- Pt5Ge (space group #12): r²SCAN volume per atom 15.4 A^3/atom
- La3SbBiAs (space group #15), pressurized to 0.5 GPa: r2SCAN+SOC volume per atom 33.6 A^3/atom
- MgSn2P2 (space group #36): r²SCAN E_form -0.21 eV per atom
- ZrGeO4 (space group I41/a), +4.5% biaxial strain in the (001) plane, other dimensions held: PBEsol static εr 22.9